Formula & Space group & System & Theory & Remark & Result \\
\hline
silicon(IV) oxide & - & recoiling O atom, low-quartz structure, struck atom bound to 2 Si, 0 K box of 180 atoms, launched with 51.4 eV of kinetic energy at one neighbour ca. 3° off their bond line, 3° off a direct hit on a bonded atom and 71° off the c axis, Si lying 1.6 Å ahead at a lateral offset of 0.1 Å, one simulation & r2SCAN molecular dynamics & the pseudopotentials are a few % off in the closest collision & time to peak potential energy 58.2 fs; PKA displacement at the potential energy maximum 2.41 Å; shortest O-O interatomic distance in the supercell during the trajectory 1.38 Å; minimum O–Si pair separation r$_{min}$ attained in the simulation box 0.95 Å; shortest Si-Si interatomic distance in the supercell during the trajectory 1.86 Å \\
boron monoarsenide & F$\bar{4}$3m & In on B's site at the B core of the 30° Shockley partial, Burgers vector 1/6⟨112⟩, line along ⟨110⟩, glide plane (111), core structure: glide set, with its core atoms paired along the line, one defect per 13.5 Å of line & r2SCAN & - & nearest-neighbour distance of In in the bulk, charge state 0 2.41 Å; Lowdin charge of In, bulk defect in charge state 0 0.17 e; relaxation volume in the bulk, charge state 0 24.1 Å³ \\
a-InGaZnO (In:Ga:Zn = 5:1:3) & - & In atom (bonded to 5 O and 1 H; to 5 O without the defect; 2.00 Å from the defect) at interstitial H (charge -1; as H on metal; nearest metals In at 1.8 Å, In at 2.0 Å, Zn at 2.5 Å, Zn at 2.7 Å and In at 2.9 Å) & LAK on r2SCAN geometries & such values missed their lab check, which had only other elements; a learned potential made the glass; usually not the lowest form at this charge & ¹¹⁵In quadrupolar coupling constant C_Q 192 MHz \\
Cr$_2$O$_3$ (01$\bar{1}$2) surface, no adsorbates & - & reaction Cr(HCOO)* + HCOOH(g) → Cr(HCOO)2* + H* (on O) at a top Cr atom (originally bonded to 5 O), 1.32 nm² supercell & r2SCAN+rVV10 & not checked against measurements; a state may be metastable & ligand uptake energy (negative = exothermic) -1.83 eV \\
RuTi & Pm$\bar{3}$m & germanium diffusion by exchange with a vacancy, substituting for Ti, as a complex with a vacant Ti site & optB86b-vdW on r2SCAN geometries & the same calculation in r2SCAN missed its lab check; an upper bound & Q at fixed vacancy concentration 2.66 eV \\
sinoite (disilicon dinitride oxide) & - & boron–aluminum complex ($\mathrm{B_{Si}}$–$\mathrm{Al_{Si}}$), charge -1, spin 1/2, about C1 symmetry, nucleus: O with 1 B at 1.46 Å and 1 Si at 1.61 Å, 2.42 Å from the atom with the most spin & DD-PBE0 on HSE06 geometries & - & Fermi contact hyperfine coupling a$_{iso}$ of ¹⁷O -26.4 MHz; anisotropic ¹⁷O hyperfine coupling constant b (A∥ = a + 2b) -6.00 MHz; nuclear quadrupole coupling constant of ¹⁷O -6.61 MHz; local spin population from Voronoi analysis 0.034 electrons \\
N vacancy with added H and F near the interface of Si3N4 on the polar faces of GaN & - & a-Si$_3$N$_4$/GaN(0001) Ga-face, interface 1, 1.2 Å into the a-Si$_3$N$_4$ & r2SCAN & one site in one model; not checked against measurements & ΔE of passivation with H$_2$ and F$_2$ molecular references at E$_F$ = E$_{midgap}$(GaN), negative = exothermic -4.96 eV; passivation reaction energy (negative if exothermic) from HF (Fermi level at mid-gap of GaN) -2.15 eV \\
SiHMe3 adsorbed on hydroxylated rutile SnO2(110), with 4.7 terminal OH and 4.7 bridging OH per nm² & - & coverage 0.78 per nm², reacted: split into SiC3H9 (on O) and OH (with O from the surface, unbound), 1 Si-H bond opened & rev-vdW-DF2//r2SCAN+rVV10 & not checked against measurements; electrons probably enter the slab's conduction band, so it's sensitive to the cell and method; depends on the slab's thickness; other products may be lower & reactive chemisorption energy, gas-phase reference (negative = exothermic) -1.32 eV \\
amorphous InGaZnO4 with 6.9 OH per nm² & - & band of the umbrella of CH3 bonded to C (3 modes per cell) at the reacting site before the step O-H* + O-SiH2(NHtBu)* → (O)2SiH2* + tBuNH2 (earlier: SiH2(NHtBu)2 binds at O-H and loses NHtBu as tBuNH2), 1.2 nm² cell & PBEsol & not checked against measurements; one small patch, and a learned potential made the glass & infrared band strength per cell for out-of-plane polarisation 17 km/mol \\
B3 (zinc blende) ZnO with 8.33% of the anion sites substituted by Se & - & Zn$_{48}$O$_{44}$Se$_4$ supercell, zero stress & r2SCAN+rVV10 & - & mean Zn charge state from Bader partitioning, positive for electron loss 1.25 e; mean O charge state from Bader partitioning, positive for electron loss -1.28 e; mean Se charge state from Bader partitioning, positive for electron loss -0.87 e \\
surface reaction C$_2$H$_2$(a) → 2 CH(a) on Si-terminated Mo$_3$Si (110) precovered with 11.8 N per square nanometre & - & supercell area of 1.35 nm² & harmonic transition-state theory on optB88-vdW//rev-vdW-DF2 & the same calculation in rev-vdW-DF2 missed its lab check on clean surfaces' barriers; the surface itself rearranges; the layer rearranges into a higher form than its reference, and a lower one may exist; the layer has a lower arrangement that the search missed; the layer rearranges into a lower form than its reference; may include a further rebuilding of the surface & log₁₀ of the forward rate constant k$_f$ (s⁻¹) at 200 °C -2.0; log₁₀ of the forward rate constant k$_f$ (s⁻¹) at 300 °C 0.6; log₁₀ of the forward rate constant k$_f$ (s⁻¹) at 400 °C 2.4; log10 of the backward rate constant in site⁻¹ s⁻¹ at 300 °C and unit coverages -3.4 \\
Ta(CH$_3$)$_3$Cl$_2$ on TaSi$_2$(10$\bar{1}$2) with Si termination and an Ta precoverage of 17.7 per nm² & - & supercell area of 1.53 nm² & RPBE//rev-vdW-DF2 & the same calculation in rev-vdW-DF2 missed its lab check on clean surfaces; the surface itself rearranges; it may split as it lands; the layer has a lower arrangement that the search missed & adsorption energy E$_{ads}$ (negative = bound) -3.45 eV; adsorption energy penalty vs. the clean surface (positive = weaker binding) -4.33 eV \\